Calculated properties

Within PBE, CoRu3Si8 [Pm-3m] (remark: doubtful: it includes the strain energy of another functional's geometry) is found to have a CoSi₂–RuSi₂ mixing energy (Fm3̄m endmembers as reference) of -9.376 meV per atom.